Crystal	System	Theory	Remark	Result
the aqueous cleavage of the Si-Ge bond of SiH2(GeH3)-GeH3 (a cluster model of SiGe) by water	3 further explicit waters, in pure water, associative path	DLPNO-CCSD(T)/CBS//B3LYP-D4 plus ωB97M-V/SMD solvation	this method missed its lab check; the change with temperature is unreliable; ωB97M-V's barriers for Ge and SiGe are far above those from measured etch rates	log10 of the Eyring rate constant per bond (s⁻¹) in pure water at 80 °C -7.8; log10 of the Eyring rate constant per bond (s⁻¹) in pure water at 160 °C -5.5
aqueous cleavage of the Ga-O bond of Ga(OH)2(H2O)-OZn(OH)(H2O)2 (a cluster model of an oxide of In, Ga, Zn or Sn, such as IGZO or ITO) by H2O2 (keeping its O-O bond)	3 additional explicit water molecules, 1 M etchant, pathway in which the metal first binds the incoming group	PBE0-D3(BJ)/SMD//B3LYP-D4	this method missed its lab check; the change with temperature is unreliable; the metal has fewer neighbors than in many solids, so may react far more easily than its film; the metal may hold too few waters; ωB97M-V's barriers on metals are below measured ones; forms with a further bridge, which can be much lower, were left out	common logarithm of the transition-state theory (TST) rate per bond per second in 1 molar etchant at 80 °C 4.8
the aqueous cleavage of the Si-O bond of Si(CH3)3-OSiH3 (a cluster model of a low-k organosilicate) by H2F3⁻	3 further explicit waters, etchant at 1 mol/L, direct path with no adduct	PBE0-D3(BJ)/SMD//B3LYP-D4	this method missed its lab check; the change with temperature is unreliable	common logarithm of the transition-state theory (TST) rate per bond per second in 1 molar etchant at 80 °C -1.7
cleavage of the Si–Si bond in the Si cluster model Si(OH)3-SiH3 by aqueous HF2⁻	1 further explicit water, etchant at 1 mol/L, associative path	DLPNO-CCSD(T)/CBS//B3LYP-D4 plus ωB97M-V/SMD solvation	this method missed its lab check; the change with temperature is unreliable; with so few waters the separated reactants lie too high, so the etchant seems too reactive	common logarithm of the transition-state theory (TST) rate per bond per second in 1 molar etchant at 80 °C 4.0
aqueous cleavage of the Si-Si bond of Si(OSiH3)(SiH3)2-SiH3 (a cluster model of silicon under its native oxide) by F⁻	3 additional explicit H₂O, etchant at 1 mol L⁻¹, associative reaction path	ωB97M-V/C-PCM//B3LYP-D4	this method missed its lab check; the change with temperature is unreliable	common logarithm of the transition-state theory (TST) rate per bond per second in 1 molar etchant at 80 °C -1.1
oxidation of the Ge–Si bond in Ge(OSiH3)3-SiH3 (a cluster model of native-oxide-covered SiGe) by aqueous peracetic acid	1 M etchant, +3 explicit H2O, multi-step oxidation	r2SCAN-D4/SMD//B3LYP-D4	this method missed its lab check; the change with temperature is unreliable; ωB97M-V's barriers for Ge and SiGe are far above those from measured etch rates	common logarithm of the transition-state theory (TST) rate per bond per second in 1 molar etchant at 80 °C 5.8
Ge–S bond cleavage in GeH2(OH)-SGeH3 (a cluster model of GeS2) by HBr in aqueous solution	with 3 extra waters treated explicitly, 1 mol L⁻¹ preassembled etchant, direct pathway involving no adduct	ωB97M-V/C-PCM//B3LYP-D4	this method missed its lab check; the change with temperature is unreliable	log10(k_Eyring/s⁻¹) per bond at 80 °C with 1 mol/L pre-associated etchant 0.4
aqueous cleavage of the Si-O bond of Si(CH3)2-O in the ring Si(CH3)2O(SiH2O)2 (a cluster model of a low-k organosilicate) by water (helped by H3PO4)	3 extra explicit H2O, [etchant] = 1 M, direct route, no adduct	ωB97M-V/C-PCM//B3LYP-D4	this method missed its lab check; the change with temperature is unreliable	common logarithm of the transition-state theory (TST) rate per bond per second in 1 molar etchant at 80 °C -3.4; common logarithm of the transition-state theory (TST) rate per bond per second in 1 molar etchant at 160 °C -2.3